## C51S (space group R3, rhombohedral), (0001) surface
r2SCAN meta-GGA results
remark: may be polar
surface energy: 3.72 J/m2

## Hf-Pd-Al-Sn compound Hf6Pd8Al3Sn3 (space group P-4m2, tetragonal)
r2SCAN meta-GGA results
shear modulus: 47 GPa
Young's modulus: 127 GPa

## Gd2Mn2O7 (gadolinium manganese oxide) (space group Ima2, orthorhombic)
r2SCAN meta-GGA results
density: 7.13 g/cm³
energy above competing phases: 48 meV/atom
cohesive energy: 5.95 eV/atom

## NiNb3F18 (nickel niobium fluoride) (space group P321, trigonal)
r2SCAN+rVV10 results
energy of formation: -3.08 eV/atom

## AlIrI2Br4 (space group C2/c), Be on Al's site
derived from HSE06, and from the study of a defect (r2SCAN+rVV10, against HSE06's band edges, with one trapped carrier's self-interaction removed) results
distance of the dopant's acceptor level from the nearer band edge: 0.75 eV

## Y8(CN2)3N6 (space group P-31m, trigonal)
HSEsol results
volume: 14.5 Å³/atom

## Y-Ru-Ir compound Y2RuIr (space group Fm-3m, cubic), (211) surface
r2SCAN meta-GGA results
surface energy: 1.86 J/m2

## LiSrAs (lithium strontium arsenide) (space group P-6m2, hexagonal)
r2SCAN meta-GGA results
density: 3.92 g/cm³
cohesive energy: 3.25 eV/atom

## Os2Si2TeSe (space group P21), (10-2) surface
DFT (PBEsol) results
surface energy: 1.43 J/m2

## Ta-Rh-Pt compound Ta4Rh9Pt7 (space group Pm, monoclinic), (102) surface
r2SCAN meta-GGA results
surface energy: 2.31 J/m2

## Ir-Bi compound IrBi2 (space group P31m, trigonal)
r2SCAN meta-GGA results
bulk modulus: 43 GPa

## La11AgNb4O28 (lanthanum silver niobium oxide) (space group P1, triclinic)
r2SCAN meta-GGA results
density: 6.24 g/cm³
energy above competing phases: 27 meV/atom
cohesive energy: 6.79 eV/atom

## Sr3MgHfN4 (strontium magnesium hafnium nitride) (space group Pnna, orthorhombic)
r2SCAN+rVV10 results
energy of formation: -1.18 eV/atom

## Ti2CN (space group R-3m, rhombohedral)
r2SCAN meta-GGA results
volume: 9.8 Å³/atom

## KBiSi2O4 (space group P-3m1, trigonal)
r2SCAN meta-GGA results
bulk modulus: 35 GPa

## K2AgTaTe2Se2 (space group Fdd2)
r2SCAN+rVV10 results
net moment: 0.00 μB/atom

## Ba3Ca2Ge3 (barium calcium germanide) (space group Cmcm, orthorhombic), (023) surface
r2SCAN meta-GGA results
surface energy: 0.52 J/m2

## In2Ta4O11 (space group R-3c), (11-26) surface
r2SCAN meta-GGA results
surface energy: 0.81 J/m2

## C15b ZrCu5, (110) surface
r2SCAN meta-GGA results
surface energy: 1.88 J/m2

## TlSr2La4Hf10Se6S20 (space group C2/m, monoclinic)
r2SCAN meta-GGA results
share of the equilibrium shape on its main form of face: 84 %
elongation of the equilibrium shape: 1.21

## BAs3N (space group P1, triclinic)
r2SCAN meta-GGA results
energy of formation: -0.51 eV/atom

## La2GaN2 (lanthanum gallium nitride) (space group P4/nmm, tetragonal)
r2SCAN meta-GGA results
volume: 18.3 Å³/atom

## Sr2LaV2O7 (strontium lanthanum vanadium oxide) (space group I4/mmm, tetragonal)
r2SCAN meta-GGA results
calculated band gap: 0.00 eV

## alpha-germanium nitride, (0001) surface
band alignment in G0W0 (on r2SCAN's bands) results
remark: about 0.3 eV less on a face of like energy
ionisation energy by G0W0: 8.02 eV
electron affinity by G0W0: 3.87 eV
margin for making oxygen at pH 7 by G0W0: 2.76 eV